{"compound": "dissociation of Al(CH3CH(CH2)CH3)3Br* into Al(CH3CH(CH2)CH3)2Br* and CH3CH(CH2)CH3* on Al-terminated Al3Ta(110)", "method": "harmonic transition-state theory on RPBE//rev-vdW-DF2", "remark": "only an estimate, as no saddle converged", "log10(k1/s⁻¹), forward step, T = 200 °C": 6.6, "log10(k1/s⁻¹), forward step, T = 300 °C": 7.7, "log10(k1/s⁻¹), forward step, T = 400 °C": 8.4, "log10(k_rev/s⁻¹) at 300 °C, per site at unit coverages": 5.8}
{"compound": "e + IrCl3Br → Cl + IrCl2Br+ + 2e (dissociative ionization, gas phase)", "method": "PBE0-D3(BJ)//ωB97X-D3(BJ)", "remark": "not checked against measurements; a ground state's spin is unsure", "reaction threshold energy from thermochemistry at 0 K [eV]": 11.66}
{"compound": "Br_Ta defect 4.2 Å beneath the Si-terminated (10-12) surface of TaSi2", "system": "structural relaxation displaces bromine from the site", "method": "rev-vdW-DF2", "remark": "this method missed its lab check on pure metals; a host atom moved far off its site", "energy to replace one tantalum atom with bromine, referred to gaseous HBr less half a molecule of H2 and to solid tantalum [eV]": 5.57}
{"compound": "V_O defect in the Ti3AlC(001)–a-HfO2–Ti3AlC(001) sandwich", "system": "in the a-HfO2 dielectric, 9.2 Å from the terminating plane of the electrode at interface 1, first shell of 4 Hf, density per area 7.2×10¹³ cm⁻²", "method": "LAK", "remark": "one site in one model", "stable charge state for EF at the electrode Fermi level [e]": 0.00, "number of electrons the electrode gains from the defect, from Bader analysis": 0.02}
{"compound": "amorphous In-Ga-Zn oxide (In:Ga:Zn = 3:2:1)", "system": "Zn atom (bonded to 4 O at 1.94 to 2.20 Å), defect-free, quenched sample 2", "method": "HSE06 on r2SCAN geometries", "remark": "such values missed their lab check; a learned potential made the glass", "⁶⁷Zn C_Q [MHz]": 24.9}
{"compound": "aqueous-phase attack of the H2F3⁻ ion that cleaves the Si–N bond of Si(NH2)3-N(SiH3)2 (a cluster representing silicon nitride)", "system": "3 extra explicit H2O, [etchant] = 1 M, associative pathway", "method": "ωB97M-V/C-PCM//B3LYP-D4", "remark": "this method missed its lab check; the change with temperature is unreliable; probably overstates the barrier, as another protonated group would leave first; ωB97M-V's Si-N barriers are far below those from measured etch rates", "log10 of the Eyring rate constant per bond (s⁻¹) at 80 °C and 1 M etchant": 1.0}
{"compound": "OH- and NH-covered beta-phase Si3N4(0001) (6.0 and 6.0 per nm², respectively)", "system": "Hf atom (in Cl3Hf; bonded to 3 Cl, and to O of the surface) of the adsorbed product of the step O-H* + HfCl4 → O-HfCl3* + HCl, adsorption density 0.67 nm⁻²", "method": "r2SCAN on r2SCAN+rVV10 geometries", "remark": "the surface is metastable, as it has a lower form; the product may have lower forms; less sure, as electrons probably drifted into a level that the hole pulls down", "net Bader charge of the core-ionized hafnium atom, core-hole charge included [e]": 2.43, "adsorbate Bader electron gain in the core-hole state (overstates charge transfer)": 0.29}
{"compound": "W substituting for Ni at the (110) twin boundary in MnP-type NiSi", "system": "1.47 solute atoms per nm²", "method": "DFT (r2SCAN)", "remark": "not checked against measurements", "E_seg at the most stable site vs. the same site type in bulk NiSi (negative if bound) [eV]": -0.42}
{"compound": "electron-induced cleavage of a free Ru(CO)3(NH3) molecule into neutral Ru(CO)3, the NH3⁺ fragment ion and 2 outgoing electrons", "method": "PBE0-D3(BJ)//ωB97X-D3(BJ)", "remark": "not checked against measurements", "reaction threshold energy from thermochemistry at 0 K [eV]": 11.47}
{"compound": "Rh single atom + V_S(top) in free-standing 1T-PtS2 monolayer", "method": "HSE06+rVV10 on r2SCAN+rVV10 geometries", "remark": "not checked against measurements", "through-layer migration barrier for an atom landing on the upper face, relative to its landing site [eV]": 3.12, "bottom-to-top penetration barrier (Eb) from the as-landed adsorbed state [eV]": 1.93}
{"compound": "Re2Al", "space_group": "I4/mmm, #139", "system": "Re_Al defect", "method": "RPBE + dilute-defect thermodynamics with r2SCAN vibrations", "remark": "not checked against measurements", "log10 ceq (per lattice site) at 400 °C, stoichiometric composition": -9.5, "log₁₀ of the thermal-equilibrium defect concentration per lattice site at 400 °C for an 0.2 at.% Al excess": -16.3, "log₁₀ of the thermal-equilibrium defect concentration per lattice site at 400 °C for an 0.2 at.% Re excess": -2.7}
{"compound": "Br-adsorbed Ru(0001) (θ = 7.9 Br/nm², initially adsorbate-free surface)", "system": "cell area 0.76 nm²", "method": "r2SCAN+rVV10", "mean atoms-in-molecules (AIM) charge by Bader partitioning for added Br with Ru coordination number 2 [e]": -0.36, "average Br–Ru distance for added Br with 2 bonded Ru neighbours [Å]": 2.561}
{"compound": "gas-phase reaction Ge(OtBu)2 → Ge(OH)(OtBu) + Me2C=CH2", "method": "PBE0-D3(BJ)", "remark": "not checked against measurements", "enthalpy of activation, ΔH‡, at T = 298 K for one step [kJ/mol]": 225.2, "molar entropy of activation for one step at 298 K and 1 bar [J/(mol K)]": 11}
{"compound": "removal of one neutral chlorine atom from GeFCl2⁺ in vacuum to leave GeFCl⁺", "method": "ωB97M-V//ωB97X-D3(BJ)", "remark": "not checked against measurements", "0 K dissociation energy [eV]": 3.58}
{"compound": "gaseous Rh(C2H4)2", "system": "name: bis(ethylene)rhodium", "method": "ωB97M-V//ωB97X-D3(BJ)", "Rh 4d character of the excess-electron orbital in the relaxed anion [%]": 78, "Rh 5s character of the excess-electron orbital in the relaxed anion [%]": 13, "C 2p character of the excess-electron orbital in the relaxed anion [%]": 7, "rms radius of the added electron's orbital at the anion equilibrium geometry [Å]": 1.4}
{"compound": "monoclinic hafnium oxide", "system": "Li_Hf defect, total magnetic moment 1 μB for q = -2 and 0 μB for q = -3", "method": "DFT (r2SCAN)", "remark": "one charge is never the lowest (negative U); such energies were too low in their lab check", "Eem^vert (e⁻ capture, initial q = -2) [eV]": 2.69}
{"compound": "gas-phase dissociation InCl2(OMe) → InCl2 + OCH3", "method": "B2GP-PLYP-D3(BJ)//ωB97X-D3(BJ)", "remark": "not checked against measurements", "BDE at 0 K [eV]": 2.88}
{"compound": "InGaZnO4 (amorphous, low density, 5.24 g/cm³)", "system": "O atom (neighbours Ga at 1.84 Å (which has 4 O), Ga at 1.85 Å (4 O), In at 2.16 Å (5 O); 2.94 Å from the defect) at an O vacancy (charge 0; the missing O was bonded to 2 Ga and 1 Zn; nearest metals Zn at 1.4 Å, Ga at 1.7 Å, Ga at 2.8 Å, Ga at 3.6 Å and In at 3.7 Å)", "method": "HSE06 on r2SCAN geometries", "remark": "such values missed their lab check; a learned potential made the glass", "¹⁷O quadrupole coupling C_Q (eQV_zz/h) [MHz]": 5.89, "η (EFG)": 0.43}
{"compound": "Pt7Cu", "space_group": "Fm-3m", "method": "LAK", "remark": "not checked against measurements", "ρ₀λ product (constant mean free path approximation) [×10⁻¹⁶ Ω m²]": 5.12}
{"compound": "amorphous oxide of In and Zn in the atomic ratio 2:1", "system": "O vacancy (charge +1; the missing O was bonded to 4 In; nearest metals In at 1.7 Å, In at 2.4 Å, In at 2.5 Å, In at 2.8 Å and Zn at 3.6 Å)", "method": "hybrid DFT (HSE06)", "remark": "not checked against measurements; a learned potential made the glass; it may ionize in a larger cell", "energy relative to the average of the two neighboring charge states (positive if this form is never stable) [eV]": 1.33}
{"compound": "bare Cu(111)", "system": "Mo atom (bonded to O and 4 Cl, and to Cu of the surface) of intact adsorbed MoOCl4, coverage 1.14 per nm²", "method": "RPBE ΔSCF on r2SCAN+rVV10 geometries", "remark": "its lab check passed, but had no case like this; its calibration, in a metal, may not carry over; at best metastable, as a reacted form is lower; less sure for a transition metal in a compound", "Mo 3d5/2 core-level binding energy relative to EF (calibrated against one experimental peak) [eV]": 229.38}
{"compound": "short-circuited W(110)/Hf0.5Zr0.5O2(001)/W(110) capacitor with a polar Pca2_1 film", "system": "monodomain layer 8 cation planes thick, ordered cation sublattice, +2% strain along both in-plane axes, abrupt junctions, bcc W strained to be commensurate with the layer, P taken as the difference from cubic fluorite", "method": "PBEsol with a finer k-mesh on r2SCAN+rVV10 geometries", "remark": "the same calculation in HSE06 missed its lab check", "EC − EF at the interface that the polarisation points away from [eV]": 1.28, "Φn (P pointing toward the interface) [eV]": 1.60, "hole injection barrier at the electrode from which the polarization points away [eV]": 2.71, "p-type SBH (polarization into the interface) [eV]": 2.39}
{"compound": "Co_i in a-SiOCN:H (11% H)", "system": "total charge +1, EF halfway between the band edges, sample mean over cells with the metal at each cell's lowest-energy site", "method": "HSE06 on r2SCAN geometries", "remark": "not checked against measurements; the glass is a bond-switching model", "formation energy with μ_Co set to the energy of an isolated Co atom [eV]": -1.47}
{"compound": "bare a-Al2O3", "system": "O atom (bonded to 2 H, and to Al of the surface; donating an H bond to O) of intact adsorbed H2O, adsorption density 0.90 nm⁻²", "method": "HSE06 ΔSCF on r2SCAN+rVV10 geometries", "remark": "not checked against measurements; one small patch, and a learned potential made the glass; at best metastable, as a reacted form is lower", "EB(O 1s) − EB(O 1s of O bonded to 2 H in gas-phase H2O) [eV]": 0.13}